Calculated properties

orthorhombic Ti$_3$In (Pmmn)
functional: DFT-HSE06
density of states within about 0.2 eV of the Fermi level: 0.547 states/eV per atom

tetragonal Fe$_3$Al$_5$ (P4/mmm)
functional: DFT-PBEsol
volume: 12.2 Å³ per atom

Lu2Sn2O7 (Fd-3m), Ti substituting for Lu, 1 in 8
functional: DFT-HSE06
remark: doubtful: it includes the strain energy of another functional's geometry
substitution energy: 2.73 eV

tetragonal ScCo$_2$NiC (P4/mmm), neutral nickel vacancy (VNi), 30-atom cell, from the pure elements
functional: optB88-vdW
remark: doubtful: it includes the strain energy of another functional's geometry
formation energy: -0.14 eV

orthorhombic perovskite ScAlO$_3$, nickel substituting for aluminum (NiAl), 1 in 8
functional: r2SCAN+rVV10
computed gap between filled and empty levels: 0.789 eV

(110) triclinic Ag$_2$PdSnF$_8$ surface (P$\bar{1}$), 3.7 Å film
functional: DFT-r2SCAN
mean distance to the nearest neighbour: 2.050 Å
distance between the film's outermost nuclei: 2.833 Å
shortest distance between two atoms: 1.959 Å

rhombohedral LiFePb$_2$O$_6$ (R3), neutral oxygen vacancy (VO) (next to 1 Fe and 1 Li), 40-atom cell, from the pure elements
functional: DFT-r2SCAN
formation energy: 0.96 eV

rhombohedral MgPb$_3$Se$_2$Te$_2$ (R3m), neutral lead vacancy (VPb) (site 2 of 3), 32-atom cell
functional: HISS
computed widest gap near the Fermi level: 1.144 eV
computed gap between filled and empty levels: 0.000 eV

tetragonal MoPd$_2$ (I4/mmm), neutral oxygen interstitial (O$_{i}$), 27-atom cell, Pd-rich
functional: optPBE-vdW
remark: doubtful: it includes the strain energy of another functional's geometry
formation energy: -0.39 eV

HfZrTi2N4 (R-3m)
functional: DFT-HSE06
remark: doubtful: it includes the strain energy of another functional's geometry
formation energy: -1.78 eV per atom

Pd2AgSn (Fm-3m)
functional: DFT-r2SCAN
density of states within about 0.4 eV of the Fermi level: 0.371 states/eV per atom

cubic CuSnBi (F$\bar{4}$3m), neutral bismuth-on-tin antisite (BiSn), 24-atom cell, from the pure elements
functional: vdW-DF2
formation energy: 0.12 eV